Calculated properties

Compound; Symmetry; System; Functional; Result
triclinic B2Mg2O5; -; -; DFT (r2SCAN); formation energy -2.86 eV atom⁻¹
tetragonal AlAu2Ga3; P4/mmm; (001) surface; DFT (r2SCAN); surface energy 0.88 J/m^2
monoclinic Co2MnO6Si; P2/c; -; r2SCAN+U; formation energy -1.99 eV atom⁻¹
Ti2TaO2N3; Cmcm; (041) surface; DFT (r2SCAN); surface energy 1.18 J/m^2
orthorhombic Al2LaV; Cmcm; -; DFT (r2SCAN); "maximum local moment m_max 2.21 Bohr magnetons; magnetisation μ0M 0.00 T; unsigned degree of spin polarisation at EF 0.00 %; energy advantage of parallel spin alignment over the best alternative arrangement -205 meV per magnetic atom"
trigonal Al2Cr3Ti; P-3m1; (12-32) surface; DFT (r2SCAN); surface energy 1.93 J/m^2
rock-salt VH; Fm-3m; -; DFT (r2SCAN); "maximum local moment m_max 0.10 Bohr magnetons; magnetisation μ0M 0.10 T; unsigned degree of spin polarisation at EF 8 %"
monoclinic C4La2NiPt2Sc; Pm; -; DFT (r2SCAN); formation energy -0.57 eV atom⁻¹